{"compound": "amorphous oxide of In and Ga in the atomic ratio 2:1", "system": "O atom (bonded to 3 In at 2.06 to 2.17 Å), quenched, defect-free, sample ID 2", "method": "r2SCAN with semicore states", "remark": "such values missed their lab check; a learned potential made the glass", "C_Q (e²qQ/h) of ¹⁷O [MHz]": 4.30}
{"compound": "amorphous In-Ga-Zn oxide (In:Ga:Zn = 2:2:1)", "system": "O atom (bonded to 1 In, 1 Ga and 1 Zn at 1.86 to 2.19 Å), defect-free, quenched sample 8", "method": "HSE06 on r2SCAN geometries", "remark": "such values missed their lab check; a learned potential made the glass", "C_Q (e²qQ/h) of ¹⁷O [MHz]": 6.12}
{"compound": "amorphous InGaZnO4 (cooled at 3 K/ps)", "system": "O atom (bonded to 2 In, 1 Ga and 1 Zn at 1.87 to 2.52 Å), defect-free, quenched sample 4", "method": "LAK on r2SCAN geometries", "remark": "such values missed their lab check; a learned potential made the glass", "C_Q (e²qQ/h) of ¹⁷O [MHz]": -2.47}
{"compound": "amorphous In-Ga-Zn oxide (In:Ga:Zn = 2:1:1)", "system": "O atom (bonded to 2 In and 1 Ga; to 2 In, 1 Ga and 1 Zn without the defect; 2.84 Å from the defect) at an O vacancy holding one H (charge +1; as H on metal; the missing O was bonded to 2 In, 1 Ga and 1 Zn; nearest metals In at 2.1 Å, Zn at 2.2 Å, In at 2.2 Å, Ga at 2.5 Å and Zn at 3.0 Å)", "method": "HSE06 on r2SCAN geometries", "remark": "such values missed their lab check; a learned potential made the glass", "C_Q (e²qQ/h) of ¹⁷O [MHz]": 5.07}
{"compound": "amorphous In-Ga-Zn oxide (In:Ga:Zn = 1:2:1)", "system": "O atom (bonded to 2 In and 1 Ga; 3.06 Å from the defect) at interstitial H (charge -1; as a hydroxyl; nearest metals Ga at 2.4 Å, In at 2.5 Å, Ga at 3.0 Å, In at 3.3 Å and Ga at 3.3 Å)", "method": "HSE06 on r2SCAN geometries", "remark": "such values missed their lab check; a learned potential made the glass; metals trap two of the electrons, and in HSE06 such forms are almost never as stable as charge +1; includes a lasting rearrangement of the glass", "C_Q (e²qQ/h) of ¹⁷O [MHz]": 5.13}
{"compound": "amorphous oxide of In and Zn in the atomic ratio 1:3", "system": "O atom (bonded to 1 In and 3 Zn at 1.88 to 2.22 Å), quenched, defect-free, sample ID 1", "method": "DFT (r2SCAN)", "remark": "such values missed their lab check; a learned potential made the glass", "C_Q (e²qQ/h) of ¹⁷O [MHz]": 2.88, "EFG tensor asymmetry": 0.35}
{"compound": "amorphous In-Ga-Zn oxide (In:Ga:Zn = 1:1:4)", "system": "O atom (bonded to 4 Zn; 3.18 Å from the defect) at an O vacancy holding one H (charge +1; as H on metal; the missing O was bonded to 1 Ga and 2 Zn; nearest metals Ga at 1.7 Å, Zn at 1.9 Å, Zn at 2.9 Å, Ga at 3.4 Å and Zn at 3.4 Å)", "method": "LAK on r2SCAN geometries", "remark": "such values missed their lab check; a learned potential made the glass", "C_Q (e²qQ/h) of ¹⁷O [MHz]": -2.03}
{"compound": "amorphous oxide of In and Ga in the atomic ratio 1:1", "system": "O atom (bonded to 2 In and 1 Ga; 3.90 Å from the defect) at interstitial H (charge -1; as a hydroxyl; nearest metals Ga at 2.4 Å, Ga at 2.5 Å, In at 2.7 Å, In at 2.7 Å and Ga at 2.7 Å)", "method": "DFT (r2SCAN)", "remark": "such values missed their lab check; a learned potential made the glass; metals trap two of the electrons, and in HSE06 such forms are almost never as stable as charge +1; includes a lasting rearrangement of the glass", "C_Q (e²qQ/h) of ¹⁷O [MHz]": 5.63, "EFG tensor asymmetry": 0.25}